Calculated properties

Calculations on a neutral native titanium interstitial (Tiᵢ) in Ti₄N₃ (Cmmm) (28-atom cell, N-rich) with OFR2 (remark: doubtful: it includes the strain energy of another functional's geometry) yield an energy of formation of 10.24 eV.
Calculations on a neutral vacant sodium site (Va_{Na}) in CsNaHgS₂ (C2/m) (30-atom cell, from the pure elements) with GGA-PBEsol yield an energy of formation of 3.04 eV.
With r²SCAN, we obtain for a neutral vacant platinum site (Va_{Pt}) in Li₂PtF₆ (P4₂/mnm) (36-atom cell, from the pure elements) (remark: doubtful: the cell, or its vacuum, may be too small for this result) an energy of formation of 11.26 eV.
Calculations on the neutral hydrogen interstitial (Hᵢ) in HfPdCu (P4/nmm) (24-atom cell, from the pure elements) with PET-OMAD-S (machine-learned potential) yield an energy of formation of 0.00 eV.
Calculations on a neutral Hf vacancy in Hf2Ti2C3N (R-3m) (32-atom cell, from the pure elements) with r²SCAN yield an energy of formation of 8.55 eV.
With MACE-MPA-0 (machine-learned potential), we obtain for a neutral vacant iridium site (Va_{Ir}) in Sc₂IrAl (Fm3̄m) (32-atom cell, from the pure elements) an energy of formation of 2.69 eV.
With r²SCAN, we obtain for a neutral Na vacancy (site 2 of 2) in Na2AcBiSe4 (P2/m) (32-atom cell, from the pure elements) an energy of formation of 3.09 eV.
With HSE, we obtain for a neutral vacant lead site (Va_{Pb}) (site 2 of 2) in TaFe₂Pb₃O₉ (P3̄m1) (30-atom cell, from the pure elements) (remark: doubtful: it includes the strain energy of another functional's geometry) an energy of formation of 4.25 eV.
Calculations on the neutral nitrogen interstitial (Nᵢ) in Ba₂Pd₃In (R3̄m) (24-atom cell, from the pure elements) with r²SCAN yield an energy of formation of 0.42 eV.
Calculations on a neutral vacant iron site (Va_{Fe}) in Mn₃FeSi₄ (R3) (32-atom cell, from the pure elements) with SevenNet-0 (machine-learned potential) yield an energy of formation of 1.45 eV.
With HSE, we obtain for a neutral native sulfur interstitial (Sᵢ) in kaliochalcite (KH₃Cu₂S₂O₁₀) (36-atom cell, from the pure elements) an energy of formation of 3.46 eV.
With AM05, we obtain for a neutral vacant bismuth site (Va_{Bi}) in KBa₂BiO (P4/mmm) (40-atom cell, from the pure elements) (remark: doubtful: it includes the strain energy of another functional's geometry) an energy of formation of 3.05 eV.